DFT results

crystal & case & functional & remark & result \\
\hline
amorphous In-Zn oxide (In:Zn = 1:3) & Zn atom (bonded to 4 O; 2.48 Å from the defect) at interstitial H (charge -1; as a hydroxyl; nearest metals Zn at 2.3 Å, Zn at 2.4 Å, Zn at 2.5 Å, Zn at 2.5 Å and Zn at 2.5 Å) & LAK on r²SCAN geometries & such values missed their lab check; a learned potential made the glass; it may ionize in a larger cell; metals trap two of the electrons, and in HSE06 such forms are almost never as stable as charge +1 & zinc-67 quadrupolar coupling C_Q 18.5 MHz \\
amorphous In-Zn oxide (In:Zn = 1:5) & Zn atom (bonded to 4 O at 1.98 to 2.07 Å), defect-free, quenched sample 5 & r²SCAN & such values missed their lab check; a learned potential made the glass & zinc-67 quadrupolar coupling C_Q 19.8 MHz; quadrupolar asymmetry parameter η$_{Q}$ 0.62 \\
In-Zn-O in the amorphous phase (In:Zn at. ratio 2:1) & Zn atom (bonded to 4 O at 1.96 to 2.06 Å), pristine, quenched model 6 & r²SCAN & such values missed their lab check; a learned potential made the glass & zinc-67 quadrupolar coupling C_Q -15.3 MHz; quadrupolar asymmetry parameter η$_{Q}$ 0.46 \\
Ga-Zn-O in the amorphous phase (Ga:Zn at. ratio 1:1) & Zn atom (bonded to 5 O; 2.65 Å from the defect) at an O vacancy with one H 2.2 Å away (charge -1; as H on metal; the missing O was bonded to 1 Ga and 3 Zn; the metals nearest to the vacant site are Ga at 1.5 Å, Zn at 1.7 Å, Zn at 1.8 Å, Zn at 2.0 Å and Ga at 3.3 Å) & HSE06 on r²SCAN geometries & such values missed their lab check; a learned potential made the glass; metals trap two of the electrons & zinc-67 quadrupolar coupling C_Q 15.2 MHz \\